byströmite (magnesium antimonate), O-site F (site 1 of 2), 1/24 substitution by GGA-PBE (remark: doubtful: it includes the strain energy of another functional's geometry) → substitutional energy -0.83 eV
SiGe [P21/m], As substituting for Ge (next to 3 Ge and 1 Si), under -1.2% of biaxial strain in the (001) plane ({110} on the underlying cubic axes), 1 in 16 by r²SCAN (remark: doubtful: it includes the strain energy of another functional's geometry) → substitutional energy 0.69 eV
hexagonal LiMg7 [P-6m2], Mg-site Zn (site 1 of 4), 1/28 substitution by PET-OMat-S (machine-learned potential) → substitutional energy -0.04 eV
rhombohedral MgPt2In3 [R3m], Pt-site Au (next to 5 In and 3 Mg), 1/8 substitution by r²SCAN (remark: doubtful: it includes the strain energy of another functional's geometry) → substitutional energy 0.76 eV
orthorhombic mercury oxide, O-site Cl, 1/16 substitution by PBE+D3 (remark: doubtful: it includes the strain energy of another functional's geometry) → substitutional energy 0.75 eV
perovskite barium tin oxide, O-site F, 1/24 substitution by SevenNet-0 (machine-learned potential) → substitutional energy -0.95 eV
cubic Ti3InN4 [Pm-3m], N-site C (next to 6 Ti), 1/16 substitution by GGA-PBEsol → substitutional energy 1.52 eV
monoclinic GaAl4P5 [Cm], Al-site In (site 1 of 4), 1/12 substitution by vdW-DF-cx (remark: doubtful: it includes the strain energy of another functional's geometry) → substitutional energy 0.95 eV
GaInAs2 [P3m1], Cd substituting for In (site 1 of 2), 1 in 8 by r2SCAN+D3(BJ) → substitutional energy 0.80 eV
trigonal HfTiSe4 [P-3m1], Ti-site vanadium, 1/4 substitution by PBE+D3(BJ) → substitutional energy 1.63 eV
hexagonal Na6ZnSe4 [P63mc], Se-site P (7-fold site), 1/16 substitution by GGA-PBEsol → substitutional energy 2.82 eV
monoclinic SnGe9 [Cm], Ge-site P (site 8 of 9), 1/27 substitution by GGA-PBE (remark: doubtful: it includes the strain energy of another functional's geometry) → substitutional energy 0.50 eV
MgCdS2 [R-3m], Al substituting for Cd, 1 in 7 by LDA (remark: doubtful: it includes the strain energy of another functional's geometry) → substitutional energy -0.47 eV
MnP-type nickel germanide, Ge-site Al, 1/16 substitution by GGA-PBE → substitutional energy -0.41 eV
trigonal Y2CH2 [P-3m1], C-site B, 1/6 substitution by GGA-PBE (remark: doubtful: it includes the strain energy of another functional's geometry) → substitutional energy 1.64 eV
monoclinic SiCO4 [P21], C-site B, 1/4 substitution by PBEsol+D3 (remark: doubtful: it includes the strain energy of another functional's geometry) → substitutional energy -2.45 eV